Task: estimate the r2SCAN+rVV10 result for Sn3O4 [P21/c] (+1% uniaxial strain along [001]).
Answer: lattice constant a 8.127 Å, lattice constant b 4.813 Å, lattice constant c 5.805 Å, density 6.163 g/cm³, mean distance to the nearest neighbour 2.068 Å and shortest distance from O to its first shell of neighbours 2.066 Å

Task: estimate the hybrid DFT (HSE06) result for HfIn2MgO6 [R3] (-4.5% [11-20] uniaxial strain, lateral dimensions fixed).
Answer: mean distance to the nearest neighbour 2.027 Å, shortest distance from Mg to its first shell of neighbours 2.001 Å and longest distance from Mg to its first shell of neighbours 2.184 Å

Task: estimate the MS2 result for InLiSe2 [I4_1/amd].
Answer: mean electron effective mass 0.46 m_e

Q: What does DFT-PBEsol give for MoNiRh [P6_3/mmc]?
A: The lowest optical phonon at the zone centre (negative if imaginary) is -55.57 cm⁻¹.

Task: estimate the DFT-PBEsol result for Hf2TaZr3N6 [R32].
Answer: bulk modulus 284 GPa

Q: What does MACE-MPA-0 (machine-learned potential) give for K3SeTaTe3 [R3m] (remark: without LO-TO splitting)?
A: The highest zone-center phonon frequency is 271 cm-1.

Task: estimate the PET-MAD-S 1.6 (machine-learned potential) result for Ag2AlCu [P4mm] (remark: doubtful: it relaxed to a cell whose proportions differ from the given one's by over 8%).
Answer: shear modulus (Hill average) 32.99 GPa, Young's modulus (Hill average) 88.96 GPa, elastic constant C11 140.8 GPa, elastic constant C12 70.38 GPa, elastic constant C13 91.95 GPa and elastic constant C33 99.35 GPa

Q: What does DFT-PBEsol give for GeHfMg4O8 [F-43m]?
A: The formation energy is -2.7 eV/atom.

Q: What does PBEsol0+SOC give for cooperite (PtS) (-1.5% [100] uniaxial strain, lateral dimensions fixed)?
A: The energy relative to the unstrained cell is 3.003 meV/atom and the uniaxial stress, positive in tension is -3.566 GPa.

Task: estimate the DFT (r2SCAN) result for AsCdInS [R3m] (under uniaxial strain of -1.5% in the [0001] direction).
Answer: energy relative to the unstrained cell 1.653 meV/atom and uniaxial stress, positive in tension -1.234 GPa

Q: What does DFT (r2SCAN) give for GaB3As2PSb [Cm]?
A: The density is 5.132 g/cm³, the mean distance to the nearest neighbour is 2.131 Å, the lattice constant a is 7.203 Å, the lattice constant b is 7.178 Å, the lattice constant c is 5.066 Å and the β of the conventional cell is 90.46 °.

Task: estimate the SCAN+rVV10 result for CuInMg [P4/nmm] (remark: doubtful).
Answer: density of states within about 0.2 eV of the Fermi level 0.310 states/eV per atom